First-principles data

Formula; Symmetry; Theory; Average volume per atom [Å3/atom]
scheelite-type samarium arsenate; -; MACE-MPA-0 (machine-learned potential); 12.8
InBi₃O₄Se₂; Amm2; PBEsol; 17.7